r2SCAN+rVV10 predicts that the reaction SiH4(g) + H* → SiH3* + H2(g) (exchange with a surface group; the molecule's Si atom gives one of its own H atoms to the leaving group, and takes the surface's) at a surface Si atom on hydrogen-terminated Si(001)-2×1 surface (2.36 nm² supercell) (remark: not checked against measurements) has an adsorption energy before reaction (negative if bound) of -0.19 eV, a reaction energy (from the separated reactants to the separated products) of -0.17 eV, a reaction energy (from the separated reactants to the adsorbed products, before desorption) of -0.19 eV and a desorption energy of the gaseous product of 0.02 eV.
ωB97M-V//r2SCAN+rVV10 with a CCSD(T) cluster correction predicts that the etch step (*O)3Si(OH) + HI(g) → (*O)3SiI + H2O(g) (HI replacing OH) on α-cristobalite SiO2(101) with 4.9 single silanols per nm² (1.63 nm² cell) (remark: not checked against measurements) has an adsorption energy before reaction (negative if bound) of -0.19 eV, a reaction energy (from the separated reactants to the separated products) of 0.51 eV, a reaction energy (from the separated reactants to the adsorbed products, before desorption) of -0.03 eV and a desorption energy of the gaseous product of 0.54 eV.